Computed values

1. Al₂Au (space group Fm3̄m, no. 225), Cl interstitial defect (Clᵢ), having pushed one Au off its site: DFT-r2SCAN Cl offset from the closest perfect-lattice Au site 0.84 Å